ordered Cd₀.₂₅Zn₀.₇₅Se₀.₇₅Te₀.₂₅ (112̄0) (space group P3m1, trigonal), t_film = 4.1 Å
functional: PBEsol
ionization potential: 5.90 eV

NbAgRb₂Se₄ (100) (space group Fddd, orthorhombic), t_film = 6.0 Å
functional: SCAN+rVV10
electron affinity χ: 3.52 eV

CuYAs₂ (100) (space group I4/mmm, tetragonal), t_film = 3.9 Å
functional: r²SCAN
electronic density of states near the Fermi level (within about 0.2 eV): 0.294 states/eV per atom

LaPt3Al2 (space group P6/mmm), neutral La vacancy, 36-atom cell
functional: r²SCAN
average nearest-neighbor outward relaxation at the defect site: -0.030 Å
largest displacement of a host atom: 0.409 Å

AuMnSe₄ (space group P2/m, monoclinic), Br-for-Se substitution (next to 2 Au and 1 Mn), 25% Br doping
functional: PBEsol
electronic density of states near the Fermi level (within about 0.4 eV): 0.488 states/eV per atom
spin polarization near the Fermi level: -15.76 %
total spin moment m_s of the cell: 1.935 Bohr magnetons
maximum local spin moment: 2.180 Bohr magnetons

MoFeMn₂O₆ (space group R3, rhombohedral), N-for-O substitution (site 1 of 2), 1/24 substitution
functional: PBEsol
substitution energy: 1.97 eV

ordered SrAg₂Te₀.₅S₁.₅ (space group Amm2, orthorhombic)
functional: PET-MAD-S 1.6+D3(BJ) (machine-learned potential)
formation energy: -0.95 eV/atom

Co₃Mn (100) (space group I4/mmm, tetragonal), t_film = 8.6 Å
functional: HSE06
remark: doubtful: it includes the strain energy of another functional's geometry
surface energy: 1.39 J m⁻²

V15Rh (space group Pm-3m), neutral V vacancy (site 1 of 4), 32-atom cell
functional: HSE06
electronic density of states near the Fermi level (within about 0.4 eV): 0.898 states/eV per atom

TiMo2Al8 (space group Cm), neutral Al vacancy (site 3 of 8), 33-atom cell
functional: r²SCAN
electronic density of states near the Fermi level (within about 0.4 eV): 0.413 states/eV per atom

Au₂CoSc₃ (space group P4/mmm, tetragonal), neutral Au-on-Sc antisite (14-fold site), 24-atom simulation cell
functional: BEEF-vdW
electronic density of states near the Fermi level (within about 0.4 eV): 0.663 states/eV per atom
spin polarization near the Fermi level: 5.24 %
total spin moment m_s of the cell: 1.942 Bohr magnetons
maximum local spin moment: 0.896 Bohr magnetons

Zr5Fe4Rh (space group P4/mmm), (101) surface, 12.4 Å film
functional: r²SCAN
remark: doubtful
electron work function: 3.89 eV

Cd3Zn2Te3Se2 (space group Cm)
functional: HSE06
Θ_D (elastic): 196.2 K

SrMgPdZn (space group R3m), neutral Mg vacancy, 32-atom cell
functional: HSE06
electronic density of states near the Fermi level (within about 0.4 eV): 0.397 states/eV per atom

CrNa₃SiCO₇ (space group P2₁/m, monoclinic)
functional: AM05
remark: doubtful: it includes the strain energy of another functional's geometry
formation energy: -1.98 eV/atom

Cu₃SrO₄ (space group Cmmm, orthorhombic), neutral Cu self-interstitial, 32-atom simulation cell
functional: r2SCAN+D3(BJ)
remark: doubtful: the moment doesn't fit the electron count, so bands are partly filled on this k-mesh
calculated widest DOS gap near the Fermi level E_F: 0.317 eV
calculated HOMO-LUMO energy gap ΔE_HL: 0.000 eV

PdRb₂N₂O₄Cl₂ (100) (space group Cmce, orthorhombic), t_film = 7.6 Å
functional: HISS
calculated band gap E_g: 4.39 eV

NbS₂H (space group R3m, rhombohedral), two-dimensional crystal, 2 monolayers
functional: HSE06+D3
vertical distance between the top and bottom atoms: 9.600 Å
mean interlayer distance: 6.358 Å

Ba2TlPCl2 (space group P-6m2), (11-20) surface, 8.9 Å film
functional: PBEsol
ionization potential: 2.88 eV

AgScSe₂ (space group P4̄2₁m, tetragonal), neutral Ag vacancy, 32-atom simulation cell
functional: BEEF-vdW
calculated widest DOS gap near the Fermi level E_F: 0.653 eV
calculated HOMO-LUMO energy gap ΔE_HL: 0.000 eV

Ga₃Zr₅ (space group P6₃/mcm, hexagonal), Ti-for-Zr substitution (8-fold site), 1/20 substitution
functional: r²SCAN
electronic density of states near the Fermi level (within about 0.4 eV): 0.880 states/eV per atom

Sn₃S₄Se₂, P-for-Se substitution in a sheet, 25% P doping
functional: r²SCAN
vertical distance between the top and bottom atoms: 3.296 Å
avg. dopant–NN distance (3 neighbors): 2.613 Å
ΔA_atom/A_atom: -1.740 %

Ba₂In₂O₅ (barium indate) (space group Pmm2, orthorhombic), Cd-for-In substitution (6-fold site), 12.5% Cd doping
functional: r2SCAN+D3(BJ)
remark: doubtful
total spin moment m_s of the cell: 0.111 Bohr magnetons
maximum local spin moment: 0.017 Bohr magnetons

Ir₅Ti₆ (space group Cmmm, orthorhombic)
functional: PBEsol
average volume per atom: 15.4 Å^3/atom

Ti₂SiMoC₄ (space group P3m1, trigonal), Pb-for-Si substitution (site 1 of 2), 1/6 substitution
functional: r2SCAN+rVV10
electronic density of states near the Fermi level (within about 0.4 eV): 0.361 states/eV per atom

FeNa₂Br₄ (space group Cmmm, orthorhombic)
functional: r2SCAN+rVV10
maximum local spin moment: 3.628 Bohr magnetons

TlRbO (010) (space group C2/m, monoclinic), t_film = 11.0 Å
functional: r²SCAN
surface energy: 0.33 J m⁻²

Y₄SiPSe₂ (space group P2/m, monoclinic)
functional: HSE06
formation energy: -1.79 eV/atom

Y3Sc7 (space group C2/m), (010) surface, 9.4 Å film
functional: HSE06
electronic density of states near the Fermi level (within about 0.2 eV): 1.620 states/eV per atom

ThSrBr₆ (space group Pmma, orthorhombic), two-dimensional crystal, 2 monolayers
functional: HSE06+D3(BJ)
calculated lowest direct bandgap: 3.793 eV
hole effective mass (harmonic mean over directions): 1.037 m_e

AuPd₃Ca₂ (space group R3̄m, rhombohedral)
functional: r2SCAN+rVV10+SOC
electronic density of states near the Fermi level (within about 0.4 eV): 0.416 states/eV per atom

Mo₃Ta₄ (100) (space group C2/m, monoclinic), t_film = 5.1 Å
functional: WC
electronic density of states near the Fermi level (within about 0.2 eV): 1.115 states/eV per atom